Computed values

## tetragonal BaCu2O2 in #141
r²SCAN+U results
calculated Eg^dir: 2.19 eV

## monoclinic Ca2CdTe3 in #9
r²SCAN+rVV10 results
crystallographic density Dx: 3.93 g/cm^3
E_hull (compound itself excluded from the hull): 244 meV/atom
cohesion energy: 3.42 eV atom⁻¹